PtY2Si, thin (001)-oriented layer, about 7 Å thick, orientation given in the ordered crystal's axes, with lutetium in place of the outermost yttrium
functional: BLYP
near-Fermi-level density of states (DOS, window half-width ≈ 0.2 eV): 0.407 states/eV per atom

LaRhPF (P4/nmm)
functional: HSE06
near-Fermi-level density of states (DOS, window half-width ≈ 0.2 eV): 0.168 states/eV per atom

AlCoNb (Pnma), (1 0 0) face, slab thickness = 12.1 Å
functional: TASK
near-Fermi-level density of states (DOS, window half-width ≈ 0.2 eV): 0.748 states/eV per atom

In8ZnAg3 (Pm-3m), (1 1 1) face, slab thickness = 11.3 Å
functional: WC
remark: doubtful
near-Fermi-level density of states (DOS, window half-width ≈ 0.2 eV): 0.431 states/eV per atom

Zr4C2TeSe (P-6m2), (11-20) face, slab thickness = 3.5 Å
functional: r²SCAN
near-Fermi-level density of states (DOS, window half-width ≈ 0.2 eV): 0.667 states/eV per atom

InPt8 (I4/mmm), (0 0 1) face, slab thickness = 3.9 Å
functional: r²SCAN
near-Fermi-level density of states (DOS, window half-width ≈ 0.2 eV): 1.156 states/eV per atom

PdHfSi2 (Pmc21), (0 1 0) face, slab thickness = 20.9 Å
functional: r²SCAN+rVV10+SOC
near-Fermi-level density of states (DOS, window half-width ≈ 0.2 eV): 0.528 states/eV per atom

Mo6Ta (R-3), (11-20) face, slab thickness = 11.8 Å
functional: r²SCAN
near-Fermi-level density of states (DOS, window half-width ≈ 0.2 eV): 0.747 states/eV per atom

Ca6IrAg5 (Cmmm), (010) surface, 7.6 Å film
functional: HSE06
remark: doubtful
near-Fermi-level density of states (DOS, window half-width ≈ 0.2 eV): 0.402 states/eV per atom

LaAu2 (Imma), (110) surface, 9.8 Å film
functional: HSE06
near-Fermi-level density of states (DOS, window half-width ≈ 0.2 eV): 0.548 states/eV per atom

ZrHf2N2 (R3m), (11-20) face, slab thickness = 11.2 Å
functional: HSE12s
near-Fermi-level density of states (DOS, window half-width ≈ 0.2 eV): 0.423 states/eV per atom

IrFeTiHf (F-43m), (1 1 0) face, slab thickness = 8.8 Å
functional: MS-PBEl
remark: doubtful
near-Fermi-level density of states (DOS, window half-width ≈ 0.2 eV): 0.517 states/eV per atom
spin polarisation in the vicinity of the Fermi level: -9.71 %
largest local magnetic moment (spin contribution): 1.499 μ_B

RuTa2 (I4/mmm), (0 0 1) face, slab thickness = 19.3 Å
functional: vdW-DF2
near-Fermi-level density of states (DOS, window half-width ≈ 0.2 eV): 1.119 states/eV per atom

Pd2Ca4N (I4/mmm)
functional: r²SCAN
near-Fermi-level density of states (DOS, window half-width ≈ 0.2 eV): 0.477 states/eV per atom

Ni2Cr (I4/mmm), (0 0 1) face, slab thickness = 5.3 Å
functional: MVS
near-Fermi-level density of states (DOS, window half-width ≈ 0.2 eV): 1.410 states/eV per atom

Pd4Pt5Ru (P4/mmm), (1 1 0) face, slab thickness = 3.9 Å
functional: HSE12s
near-Fermi-level density of states (DOS, window half-width ≈ 0.2 eV): 0.886 states/eV per atom

AuTa5 (Cmmm), (1 0 0) face, slab thickness = 6.9 Å
functional: MS-B86bl
near-Fermi-level density of states (DOS, window half-width ≈ 0.2 eV): 1.030 states/eV per atom

W4Nb3 (R-3m), (0001) face, slab thickness = 12.9 Å
functional: r²SCAN
near-Fermi-level density of states (DOS, window half-width ≈ 0.2 eV): 0.701 states/eV per atom

Sn2Pd3Au2 (C2/m), (0 0 1) face, slab thickness = 13.0 Å
functional: HSE06
near-Fermi-level density of states (DOS, window half-width ≈ 0.2 eV): 0.296 states/eV per atom

Mo6Ti (Fmmm), (0 0 1) face, slab thickness = 15.4 Å
functional: N12
near-Fermi-level density of states (DOS, window half-width ≈ 0.2 eV): 0.845 states/eV per atom

CrW3B4 (Imm2), (1 0 0) face, slab thickness = 7.7 Å
functional: LDA
near-Fermi-level density of states (DOS, window half-width ≈ 0.2 eV): 0.676 states/eV per atom

TiNb4C4 (I4/m)
functional: r²SCAN+SOC
near-Fermi-level density of states (DOS, window half-width ≈ 0.2 eV): 0.450 states/eV per atom

CoMn3 (Fm-3m), (1 1 0) face, slab thickness = 6.0 Å
functional: r²SCAN+rVV10
near-Fermi-level density of states (DOS, window half-width ≈ 0.2 eV): 0.494 states/eV per atom
largest local magnetic moment (spin contribution): 4.123 μ_B

PdYBC, thin (100)-oriented layer, about 9 Å thick, orientation given in the ordered crystal's axes, with rhodium in place of the outermost palladium
functional: OFR2
near-Fermi-level density of states (DOS, window half-width ≈ 0.2 eV): 0.305 states/eV per atom